{"compound": "Al1 Au1 Br3 Cl1", "space_group": "P1, No. 1", "method": "r2SCAN+rVV10", "d_NN(Al–Cl) [Å]": 2.11, "d_NN(Al–Br) [Å]": 2.28, "d_NN(Au–Br) [Å]": 2.44}
{"compound": "ordered W0.5Mo0.5O3", "space_group": "P2_1/c, No. 14", "method": "DFT-r2SCAN", "d_NN(Mo–O) [Å]": 1.90, "d_NN(W–O) [Å]": 1.90}
{"compound": "Sn3 Ti2 Zr3", "space_group": "P6_3/mcm, No. 193", "method": "DFT-r2SCAN", "shortest Ti–Ti bond length [Å]": 2.80, "d_NN(Ti–Sn) [Å]": 2.90, "d_NN(Zr–Sn) [Å]": 2.91}
{"compound": "Cl2 Hg2 Sn1", "space_group": "R-3m, No. 166", "method": "r2SCAN+rVV10", "d_NN(Sn–Cl) [Å]": 2.85, "shortest Hg–Hg bond length [Å]": 3.16}
{"compound": "Al1 Pt1 Si1", "space_group": "F-43m, No. 216", "method": "DFT-r2SCAN", "d_NN(Pt–Al) [Å]": 2.51, "d_NN(Pt–Si) [Å]": 2.51}
{"compound": "B4 Eu1 O12 Sc3", "space_group": "C2/c, No. 15", "method": "DFT-r2SCAN", "d_NN(B–O) [Å]": 1.37, "d_NN(Sc–O) [Å]": 2.04, "d_NN(Eu–O) [Å]": 2.40}
{"compound": "Ca1 F1 Mg1 Mn1 O4", "space_group": "C2/c, No. 15", "method": "r2SCAN+U", "d_NN(Mn–O) [Å]": 1.69, "d_NN(Mg–F) [Å]": 1.90, "d_NN(Ca–F) [Å]": 2.25}
{"compound": "Ag1 O1 Sc1 Y2", "space_group": "P4/mmm, No. 123", "method": "DFT-r2SCAN", "d_NN(Sc–O) [Å]": 2.15, "d_NN(Y–O) [Å]": 2.40, "d_NN(Y–Ag) [Å]": 3.23}
{"compound": "C2H4N4O3S", "space_group": "P21/c", "method": "r2SCAN+rVV10", "d_NN(H–N) [Å]": 1.03, "d_NN(C–H) [Å]": 1.08, "d_NN(O–N) [Å]": 1.24, "d_NN(C–N) [Å]": 1.29, "d_NN(C–S) [Å]": 1.73}
{"compound": "Eu3S4", "space_group": "I-43d", "method": "DFT-r2SCAN", "d_NN(Eu–S) [Å]": 2.87}
{"compound": "zinc-blende GaBi", "method": "r2SCAN+rVV10", "d_NN(Ga–Bi) [Å]": 2.74}
{"compound": "K3 O8 Pd1 Rh3", "space_group": "R-3m, No. 166", "method": "DFT-r2SCAN", "d_NN(Pd–O) [Å]": 2.05, "d_NN(Rh–O) [Å]": 2.06, "d_NN(K–O) [Å]": 2.65}